First-principles data

Within DFT-PBEsol, CsCrI₃ (space group No. 60) is found to have a lattice constant a of 7.952 Å, a lattice constant b of 13.83 Å and a lattice constant c of 6.693 Å.
PdGeSe₃ (space group No. 12) was studied in r2SCAN+rVV10, where its lattice constant a equals 14.75 Å, its lattice constant b equals 3.635 Å and its lattice constant c equals 9.471 Å.
Within DFT-r2SCAN, LaCoAl (space group No. 57) is found to have a lattice constant a of 5.667 Å, a lattice constant b of 7.695 Å, a lattice constant c of 5.436 Å, a density of 6.300 g/cm³, a mean distance to the nearest neighbour of 2.628 Å and a shortest distance between two atoms of 2.498 Å.
PdAgF₄ (space group No. 12) was studied in DFT-PBEsol, where its lattice constant a equals 7.138 Å, its lattice constant b equals 7.102 Å, its lattice constant c equals 3.420 Å, its density equals 5.562 g/cm³, its mean distance to the nearest neighbour equals 2.050 Å and its β of the conventional cell equals 91.37 °.